Calculated properties

With CCSD(T)//ωB97X-D3(BJ), we obtain for the protonolysis reaction Al(C2H5)2(CH3O)(g) + CH3OH(g) → Al(C2H5)(CH3O)2(g) + C2H6(g) an enthalpy change of the reaction at 298 K of -149.0 kJ mol⁻¹.
With r2SCAN-D4//ωB97X-D3(BJ), we obtain for the gas-phase ion-pair formation e⁻ + SbCl2(OSiMe3) → SbCl2⁻ + OSiMe3⁺ (rearranged) + e⁻ (remark: not checked against measurements; a ground state's spin is unsure) a reaction threshold energy from thermochemistry at 0 K of 8.09 eV.
Calculations on the band of the Hf-O stretch of OH bonded to Ga and Hf (mixed with the Ga-O stretch of OH bonded to Ga and Hf; one mode per cell) at the reacting site after the step O-H* + GaEt3 → O-GaEt2* + C2H6 on hydroxylated m-HfO2(-111) with 2.3 terminal and 2.3 bridging OH groups per nm² (computational cell 1.3 nm² in area) with r2SCAN+rVV10 (remark: the product may have lower forms; less sure, as it couples to atoms that were held) yield a contribution of the assigned motion to the band of 46 %.
Calculations on GaN(10-10), bare before modification, with each of 1.0 N per nm² replaced by 3 F (periodic surface cell, 0.99 nm² in area) with r2SCAN+rVV10 yield a number of broken back bonds per cell of 0.
Calculations on an O atom (bonded to 3 Ga at 1.82 to 2.13 Å) in glassy Ga2O3 (defect-free, melt-quenched sample 8) with LAK on r2SCAN geometries (remark: such values missed their lab check; a learned potential made the glass) yield a C_Q (e²qQ/h) of ¹⁷O of 5.87 MHz.
With HSE06, we obtain for a substitutional copper impurity at the aluminum site in Al4Sb3As in P-43m, cubic (alloy with an ordered atomic arrangement) (remark: this method missed its lab check on levels) a ZPL of the conduction-band-to-defect transition (initial charge state -1) of 0.58 eV, a Franck–Condon shift for electron capture at charge -1 of 0.15 eV, a mean phonon energy ħω for electron capture at q = -1 of 28 meV, a lower bound on the Huang–Rhys factor S for electron capture in charge state -1 of 5.3, a classical electron capture barrier ΔEb (initial charge -1) of 0.32 eV and a luminescence band maximum for radiative capture of an electron by the defect with charge -1 of 0.44 eV.
With HSE06, we obtain for a substitutional rhodium impurity at the zirconium site in monoclinic zirconia (charge -2, spin 1/2, about C1 symmetry, nucleus: O with 3 Zr at 2.08 to 2.16 Å, 2.56 Å from the atom with the most spin) (remark: this charge is never the stable one) a ¹⁷O isotropic hyperfine coupling constant of -35.9 MHz, a ¹⁷O anisotropic hfi parameter (A∥ − a)/2 of -4.45 MHz, a nuclear quadrupole coupling constant of ¹⁷O of -0.69 MHz, a ηQ of 0.48, an atomic spin population (Voronoi partitioning) of 0.036 electrons and a spin-up minus spin-down s occupation in the atom's PAW sphere of 0.004 electrons.
Calculations on the reaction Cd* + 2 F* + 2 HNMe2(g) → Cd vacancy + Cd(NMe2)2(g) + 2 HF(g) at a top Cd atom (originally bonded to 7 F) on CdF2(111) (1.50 nm² cell) with rev-vdW-DF2//r2SCAN+rVV10 (remark: r2SCAN+rVV10 missed its lab check on which materials etch) yield an overall reaction energy per removed atom of 4.98 eV.
With r2SCAN, we obtain for a substitutional scandium impurity at the zirconium site in HZO (HfZrO4) in P21, monoclinic (alloy with an ordered atomic arrangement) a shortest Sc–O bond length, q = 0 of 2.12 Å and an off-center distance of the Sc dopant, charge state 0 of 0.14 Å.
Calculations on the reaction MoO2Br2* + SiI3* → MoO2Br* + SiBrI3* on the Si-terminated Mo5Si3(110) surface with r2SCAN+rVV10//rev-vdW-DF2 (remark: this method puts whole depositions too far uphill) yield a surface reaction energy ΔE, each adsorbate in its own cell of -0.40 eV.
With PBEsol ΔSCF on r2SCAN+rVV10 geometries, we obtain for an O atom (bonded to C and Hf, and to Al of the surface) of intact adsorbed Hf(OiPr)4 on a-Al2O3 (7.2 OH/nm²) (areal coverage of 0.45 per square nanometer) (remark: its lab check passed, but had no case like this; one small patch, and a learned potential made the glass; the surface is metastable, as it has a lower form) a binding energy Eb of the oxygen 1s level with respect to the vacuum level of the surface without adsorbates (calibrated to one measured line) of 536.35 eV and a XPS chemical shift of O 1s from the substrate component of 0.31 eV.
Calculations on grain-boundary diffusion of S in the fcc Rh Σ5 (001) twist boundary with RPBE (remark: the same calculation in r2SCAN missed its lab check) yield an activation energy Q for diffusion parallel to [310], incl. any defect formation of 0.98 eV, an activation energy Q for diffusion parallel to [-130], incl. any defect formation of 0.96 eV, an activation energy difference relative to bulk diffusion, along the easiest direction of -1.11 eV and an Ea,gb(min) − Ea,bulk + ΔE_seg of -2.33 eV.
With ωB97M-V/SMD//B3LYP-D4, we obtain for the aqueous oxidation of the Si-C bond of Si(OSiH3)(OH)2-CH3 (a cluster model of a low-k organosilicate) by HO2⁻ (3 further explicit waters, etchant at 1 mol/L, multistep oxidation) (remark: this method missed its lab check; probably too high, as this functional overestimates saddles with a long O-O bond) a Gibbs free energy of activation ΔG‡ at 25 °C for the greatest climb from the reactants or any previously reached minimum of 130.4 kJ mol⁻¹, a log10 of the Eyring rate constant per bond (s⁻¹) at 25 °C and 1 M etchant of -10.1 and a log k2 (Eyring, per bond, k2 in M⁻¹ s⁻¹, 25 °C, infinite dilution) of -8.1.
With PBEsol ΔSCF on r2SCAN+rVV10 geometries, we obtain for a C atom (in C4H15HfN4; bonded to 3 H and N; one of 4 alike) of the adsorbed product of the step N-Hf(NMe2)3* + N2H4 → N-Hf(NMe2)2(NHNH2)* + HNMe2 (earlier: Hf(NMe2)4 binds at N-H and loses NMe2 as HNMe2) on β-Si3N4(0001) termination carrying 6.0 NH2 + 6.0 NH per nm² (areal coverage of 0.67 per square nanometer) (remark: not checked against measurements; the product may have lower forms) a core-level C 1s binding-energy shift relative to C bonded to 3 H and N in gaseous Hf(NMe2)4, a mean over 8 such atoms of -1.67 eV.
With B3LYP-D4/C-PCM, we obtain for the second transition state of In-O bond cleavage in the In2O3 cluster model InF2(H2O)-OIn(OH)2(H2O) by H2O2 in aqueous solution, the O-O bond of H2O2 retained (3 further explicit waters, etchant at 1 mol/L, a path on which the metal first binds the new group; at this point: H transfer) an In(central)–O(leaving) bond length of 2.162 Å and a magnitude of the imaginary wavenumber of 385 1/cm.
With HSE06 on r2SCAN geometries, we obtain for a hydroxyl's O at interstitial H (charge +1) in amorphous In-Ga-Zn oxide (In:Ga:Zn = 5:1:3) (remark: such values missed their lab check; a learned potential made the glass; some sites aren't minima in HSE06; some sites include a lasting rearrangement of the glass) an average magnitude of C_Q = e²qQ/h for ¹⁷O across 25 sites of 4.93 MHz, a ¹⁷O C_Q magnitude (min of 25 sites) of 3.62 MHz, a largest absolute ¹⁷O quadrupole coupling constant C_Q among 25 sites of 7.22 MHz, a standard deviation (1σ) of the magnitude of the ¹⁷O quadrupolar coupling constant C_Q over 25 sites of 1.04 MHz, an average absolute ¹⁷O quadrupole coupling constant C_Q for the 8 sites where O is bonded to 2 In and 1 Zn of 5.22 MHz and a mean abs(C_Q) of ¹⁷O over 7 sites coordinated by 3 In of 4.66 MHz.
Calculations on Ag-doped Ir Σ5 (310)[001] symmetric tilt grain boundary (fcc) (area per solute atom of 0.94 nm²) with r2SCAN (remark: only its sign was checked against measurements) yield a Rice-Wang embrittlement energy per solute atom, signed negative for embrittlers and positive for cohesion enhancers, solute at its lowest-energy site on either fracture surface of -1.25 eV and a change in ideal work of separation per area, solute in its most stable free-surface site on either side of -0.21 J/m².
Calculations on Fe on N's site in free-standing monolayer h-BN with HSE06 (remark: such sites, shapes and spins missed their lab check) yield a net spin magnetic moment (q = 0) of 1 μB, a nearest-neighbor Fe–B distance in charge state 0 of 1.92 Å, a net Bader charge of Fe in the 0 charge state of -0.09 e, a net spin magnetic moment (q = -1) of 2 μB, a nearest-neighbor Fe–B distance in charge state -1 of 1.94 Å and a net Bader charge of Fe in the -1 charge state of -0.33 e.
Calculations on the second transition state in the aqueous oxidation of the Si-H bond of Si(OH)-H on an edge of a ten-atom cage cut from silicon and capped with H, as on a (100) face (a cluster model of silicon) by H2O2 with NH3 (3 further explicit waters, etchant at 1 mol/L, its parts already together, multistep oxidation; at this point: H-O forms, Si-H breaks, O-O breaks and H transfer) with B3LYP-D4/C-PCM yield a Si(central)–H(leaving) bond length of 1.616 Å and a magnitude of the imaginary wavenumber of 642 1/cm.
With r2SCAN, we obtain for a single Br atom inserted into amorphous Ta36Si14N50 (in one cell, at the highest saddle of the easiest endless path, with nearby atoms Si 2.23, Si 2.27, Ta 2.72, Ta 2.88, Ta 3.35, Ta 3.38, Ta 3.40 Å away) (remark: a learned potential made the glass; no mode is imaginary here, as the unstable one also moves the host) a Br vibrational frequency (frozen host, lowest of three modes) of 140 1/cm, a ν2 of Br (fixed host, ν1 ≤ ν2 ≤ ν3) of 195 1/cm and a highest of the three local vibrational mode (LVM) frequencies of Br in the frozen host of 246 1/cm.
With r2SCAN+rVV10, we obtain for the band of the skeletal bend at CH bonded to two C and Ru (mixed with the antisymmetric Ru-C stretch of CH bonded to two C and Ru; the 3rd highest in wavenumber of 4 such; 2 modes per cell) at the reacting site after the step RuCp2 → C10H9Ru* + H* (RuCp2 dissociates at a C-H bond of a ring) on bare Ru(0001) (1.0 nm² cell) (remark: not checked against measurements; the product may have lower forms) an IIR per cell (E ⊥ surface) of 0.1 km/mol.
With PBE0-D3(BJ)//ωB97X-D3(BJ), we obtain for the gas-phase ion-pair formation e⁻ + NbF4(NEtMe) → NbF4⁻ + NEtMe⁺ (rearranged) + e⁻ (remark: not checked against measurements) a reaction threshold energy from thermochemistry at 0 K of 6.88 eV.
Calculations on atomic Cl adsorbed on Si-terminated tetragonal WSi2(112) precovered with 4.8 Cl per nm² (1.24 nm² cell) with r2SCAN+rVV10//rev-vdW-DF2 (remark: the same calculation in rev-vdW-DF2 missed its lab check on clean surfaces; the surface itself rearranges) yield an adsorption energy, with more negative values meaning stronger binding of -3.11 eV and a change in adsorbate binding energy from the clean surface (positive = weakened, negative = strengthened) of 0.82 eV.
With LAK with a full core hole on r2SCAN geometries, we obtain for an O atom (neighbours Ga at 1.85 Å (which has 4 O), Zn at 2.02 Å (4 O), Zn at 2.07 Å (4 O), Zn at 2.15 Å (5 O)) in amorphous oxide of Ga and Zn in the atomic ratio 1:2 (defect-free quenched configuration #3, spectral broadening 1 eV, measured ZnO peak used as the energy calibration standard) (remark: such values missed their lab check; a learned potential made the glass) an O K-edge absorption threshold (taken at a cross-section of 0.25 Mb) of 532.40 eV, an absorption-weighted mean photon energy ⟨E⟩ at the O K edge from 528 to 548 eV of 538.50 eV, a X-ray absorption peak energy Ep (O K edge, 1st of 4 peaks) of 534.4 eV, a position of the 2nd of 4 oxygen K-edge absorption peaks of 536.7 eV, an O K-edge absorption peak energy (3rd of 4 peaks) of 543.0 eV and an E_peak (O K-edge XAS, peak 4 of 4) of 546.4 eV.